DFT results

Crystal & System & Theory & Remark & Result \\
\hline
gaseous TaCl4(SMe) & name: tetrachloro(methanethiolato)tantalum & ωB97X-D3(BJ) & - & Hirshfeld atomic charge of Ta 0.56 e; min. signed Hirshfeld charge on one Cl atom -0.14 e; most positive Cl net atomic charge by Hirshfeld partitioning -0.12 e; Hirshfeld charge on the methanethiolato ligand -0.04 e \\
gaseous Ta(NH2)3 & name: triamidotantalum & ωB97X-D3(BJ) & - & Hirshfeld atomic charge of Ta 0.35 e; charge on each amido ligand (Hirshfeld) -0.11 e \\
gaseous TaO2Cl⁺ & doublet, cation of: chlorodioxotantalum & ωB97X-D3(BJ) & - & Hirshfeld atomic charge of Ta 1.24 e; min. signed Hirshfeld charge on one O atom -0.20 e; most positive O net atomic charge by Hirshfeld partitioning -0.07 e; Hirshfeld atomic charge of Cl 0.03 e; Hirshfeld ρ_s(Ta) -0.08; min. Hirshfeld spin on one O atom 0.23 \\
gaseous TaOI & name: iodooxotantalum & ωB97X-D3(BJ) & a ground state's spin is unsure & Hirshfeld atomic charge of Ta 0.52 e; Hirshfeld atomic charge of O -0.38 e; Hirshfeld atomic charge of I -0.14 e; Hirshfeld ρ_s(Ta) 1.93; Hirshfeld ρ_s(O) -0.01; Hirshfeld ρ_s(I) 0.08 \\